DFT results

crystal & symmetry & system & functional & remark & Arrhenius activation energy of the b-axis net-transport diffusion coefficient (not the tracer one) of Al at 300 °C [eV] & log10 of the mass-transport (non-tracer) diffusion coefficient of Al along the b axis in cm²/s at 100 °C & log10 of the mass-transport (non-tracer) diffusion coefficient of Al along the b axis in cm²/s at 300 °C & log10 of the mass-transport (non-tracer) diffusion coefficient of Al along the b axis in cm²/s at 400 °C & D0 of Al for net transport (not tracer), ∥ b [cm²/s] & Va of D_Al parallel to the b-axis (net-transport diffusivity, not tracer) [atomic volumes] \\
\hline
AuAl & P21/m & 0.2 at.% excess Al, cell with β = 92° & r2SCAN + transition-state theory with r2SCAN vibrations & this method missed its lab check on diffusion in compounds; a lower path may exist & 0.91 & -19.1 & -14.9 & -13.6 & 1e-07 & 0.62 \\